| compound | space group | system | functional | remark | result |
|---|---|---|---|---|---|
| monoclinic ordered In0.8Ga0.2As0.6Sb0.4 | #8 | (010) slab, 8.7 Å film | SOGGA | doubtful: it includes the strain energy of another functional's geometry | E_surf 0.48 J m⁻² |
| tetragonal Mg4MnPd5 | #123 | - | HSE12s | not the ground state | calculated band gap 0.00 eV |
| hexagonal Pt2Zn4AlSi | #187 | (11-20) slab, 10.4 Å film | r2SCAN+SOC | - | electronic density of states near the Fermi level (within about 0.2 eV) 0.246 states/eV per atom |
| orthorhombic Fe5Ga | #65 | (100) slab, 5.9 Å film | HSE12 | - | electronic density of states near the Fermi level (within about 0.2 eV) 0.264 states/eV per atom; electron spin polarization in an energy window around EF -9.44 %; maximum site-projected spin moment 3.302 μB |
| rhombohedral Sc4Ir3 | #166 | (0001) slab, 21.9 Å film | r2SCAN+SOC | - | electronic density of states near the Fermi level (within about 0.2 eV) 0.552 states/eV per atom |
| hexagonal BaTlSb | #186 | (10-10) slab, 12.6 Å film | HSE06 hybrid DFT | - | mean nearest-neighbour distance 3.168 Å; geometric slab thickness excluding atomic radii 11.45 Å; shortest interatomic contact 3.040 Å |
| tetragonal Y2AgZn3Ga4 | #115 | In_Zn (4-fold site), 1 in 12 | r2SCAN-L | - | electronic density of states near the Fermi level (within about 0.4 eV) 0.329 states/eV per atom |
| Sc2C | R-3m | (10-11) surface, 14.1 Å film | DFT-LDA | - | electronic density of states near the Fermi level (within about 0.2 eV) 0.947 states/eV per atom |